First-principles data

acid dissociation [Sb(OH)4(H2O)2]⁺ ⇌ [Sb(OH)5(H2O)] + H⁺ in water by ωB97M-V/C-PCM//B3LYP-D4 with no outer waters and a literature proton hydration energy (remark: the same calculation in ωB97M-V/SMD missed its lab check) -> pKa at 25 °C -10.1
Ta(NH3)I(ads) → Ta(NH2)I(ads) + H(ads) on ε-TaN(10-11) (N termination) by r2SCAN+rVV10//rev-vdW-DF2 (remark: the same calculation in rev-vdW-DF2 missed its lab check; the barrier may be too low, as DFT didn't follow the whole path) -> activation barrier from the adsorbed reactant 0.62 eV
near-interfacial V_O in model 2 of an amorphous SiO2/InGaZnO4 bilayer, both layers amorphous, 1.8 Å into the amorphous SiO2 from interface 1, total charge 0, reaction: Si-Si + HCl → Si-Cl + H-Si by r²SCAN (remark: one path at one site in one model; may include a change elsewhere in the stack; not checked against measurements) -> forward barrier 0.33 eV, reverse barrier 3.57 eV, reaction energy (final less initial state) -3.24 eV
unsaturated bond on a Si atom bonded to three C atoms, close to the interface of SiO2 on the polar faces of 4H-SiC, model 3, 0.6 Å into the 4H-SiC from interface 1, the Si face, (0001), of 4H-SiC against SiO2, total charge +1, reaction: Si-H + H on an anion → bare Si + H2 by HSE06 + transition-state theory with a kT/h prefactor (remark: one path at one site in one model; the reactants have a lower arrangement; this method missed its lab check) -> log10 of the zero-point-corrected forward rate per second (at 125 °C) 4.9, log10 of the zero-point-corrected forward rate per second (at 400 °C) 8.4